Simulation summary

Sn2Te3 (R-3m), neutral Te-site vacancy (V_Te) (3-fold site), 35-atom cell, Sn-rich; LDA (remark: doubtful: it includes the strain energy of another functional's geometry); E_f: 0.7 eV
SnGe4Si9 (R3m), neutral H interstitial, 42-atom cell, from the pure elements; HSE06 (remark: doubtful: it includes the strain energy of another functional's geometry); E_f: 1.6 eV
RbCoBiCl6(11-20) slab (P312), 13.4 Å film; PBEsol (remark: doubtful: the cell isn't fully relaxed); net magnetic moment μ: 0.3 μB per atom
TiMo5PtAl (Pmm2), neutral Mo antisite on the Pt site (Mo_Pt), 32-atom cell; SOGGA; N(E) within ~0.4 eV of E_F: 0.905 states/eV per atom
vanadium dioxide(110) slab (Cmcm), 9.3 Å film; HSE06; ionisation energy: 5.2 eV
Ti3Ta2NbRu6 (P-3m1), W substituting for Ta, 1 in 8; PET-OMAD-S (machine-learned potential); energy of substitution: 1.4 eV
MgPtPdGe (F-43m), (110) surface, 4.4 Å film; MS-B86bl; work function: 3.9 eV
ZrPt6Sn (P4/mmm), Ga dopant on a Sn site (Ga_Sn), 1 in 4; PET-OMat-S (machine-learned potential); energy of substitution: -0.3 eV
ordered Sb2PTe0.5S1.5 (Cm); HSE06+D3; theoretical E_g: 0.5 eV
ZrV2N4 (Cmcm); r2SCAN; N(E) within ~0.4 eV of E_F: 0.531 states/eV per atom
Ba2CaCu2ZnO6(101) slab (P4/mmm), 11.0 Å film; r2SCAN (remark: doubtful); work function: 3.3 eV
Ba2SrMgO (P4/mmm), neutral Ba antisite on the Mg site (Ba_Mg), 30-atom cell, from the pure elements; LDA (remark: doubtful: it includes the strain energy of another functional's geometry); E_f: 1.0 eV
Y6P5As (C2/m), neutral Ar interstitial, 36-atom cell, from the pure elements; PET-OMat-S (machine-learned potential); E_f: 4.8 eV
α-CaB2H8 (Fddd), neutral Ca self-interstitial (Ca_i), 44-atom cell; PBEsol; theoretical largest E_g near the Fermi energy: 3.999 eV; theoretical highest occupied to lowest unoccupied eigenvalue gap: 0.000 eV
B7P4AsSb2 (Cm), neutral Sb-site vacancy (V_Sb) (site 1 of 2), 28-atom cell; MVS; total magnetization of the cell: 1 μ_B; largest local magnetic moment (spin contribution): 0.155 μ_B
BaGa3, (10-11) surface slab, about 7 Å thick; PBEsol; theoretical E_g: 0.0 eV
VCdI4 (C2/m), atomically thin sheet, 2 layers; HSE06+D3; largest local magnetic moment (spin contribution): 2.680 μ_B
TiRhCuAl (F-43m); OFR2; N(E) within ~0.4 eV of E_F: 0.676 states/eV per atom
Sc5Ag4Sn (P4/mmm); HSE06; N(E) within ~0.4 eV of E_F: 0.616 states/eV per atom
RbK2Bi(11-20) slab (P-6m2), 12.4 Å film; PBEsol; γ_surf: 0.2 J m-2
ordered SrSnSe0.5S1.5 (Cm); r2SCAN-L; conduction-band effective mass: 0.18 m0
ordered TiRhAs0.25P0.75 (P-43m); TPSS; conduction-band effective mass: 0.59 m0
cubic BaZrO3 (Pm-3m), Na substituting for Zr, 1 in 8; HSE06 (remark: doubtful); total magnetization of the cell: 3 μ_B
Hg3SSe2(100) slab (Cmc2_1), 6.4 Å film; HSE06; electron affinity: 4.2 eV